First-principles data

Ti4MnMoNi2 in P4/mmm by DFT-HSE06 => K_0 176 GPa
Fe3Cu4 in R3 by MACE-MPA-0 (machine-learned potential) => K_0 135 GPa